First-principles data

HSE06 run on ZrGeO4 (C2/m), on the lattice of TiGeO4 finished: calculated smallest direct gap = 5.780 eV